tetragonal ordered InCl0.5I0.5 in P4/mmm; MACE-MPA-0 (machine-learned potential); enthalpy of formation -0.72 eV/atom
In3P2As in Imm2; r²SCAN; enthalpy of formation -0.38 eV/atom
tetragonal Sn4PbS5 in I4/mmm; r²SCAN; enthalpy of formation -0.45 eV/atom
TaHfMoC3 in P3m1; PBEsol; enthalpy of formation -0.56 eV/atom
Heusler Co2MoGe; vdW-DF-cx (remark: doubtful: it includes the strain energy of another functional's geometry); enthalpy of formation 0.08 eV/atom
monoclinic Ga2NAs in Cm; PET-MAD-S 1.6 (machine-learned potential); enthalpy of formation -0.29 eV/atom
monoclinic RhV3Na3O8 in C2/m; PBE+U; enthalpy of formation -2.15 eV/atom
cubic ordered Na0.75Li0.25Cl in P-43m; PET-OMAD-S (machine-learned potential); enthalpy of formation -1.76 eV/atom
cubic Na6NI3 in Fm-3m; PBEsol; enthalpy of formation -0.74 eV/atom
trigonal PtMo in P-3m1; optB88-vdW (remark: doubtful: it includes the strain energy of another functional's geometry); enthalpy of formation 0.08 eV/atom
Al3P2As in P3m1; WC; enthalpy of formation -0.55 eV/atom
triclinic Fe2Rb2P2O9 in P-1; PBE+U; enthalpy of formation -2.39 eV/atom